{"formula": "Pb4Rh4TiHf3Li4", "sg": "P-43m", "xc": "MACE-MPA-0+D3(BJ) (machine-learned potential)", "volume per atom [Å³ per atom]": 16.4}